{"formula": "wurtzite aluminum nitride", "case": "point defect Zr_Al, charge -1, spin 1, about C3v symmetry, nucleus: Al with 4 N at 1.86 to 1.93 Å, 2.84 Å from the atom with the most spin, mean of 3 alike", "xc": "PBEsol on HSE06 geometries", "²⁷Al CQ [MHz]": 1.27, "net spin within the atom's Voronoi cell [electrons]": 0.074}
{"formula": "sapphire (alumina)", "case": "point defect Rh_i, charge +2, spin 1/2, about Ci symmetry, nucleus: Al with 6 O at 1.81 to 2.08 Å, 2.86 Å from the atom with the most spin, mean of 2 alike", "xc": "hybrid DFT (HSE06)", "²⁷Al CQ [MHz]": -2.48, "electric field gradient asymmetry parameter": 0.59, "net spin within the atom's Voronoi cell [electrons]": -0.002, "local p-channel spin population (PAW-sphere projection) [electrons]": -0.001}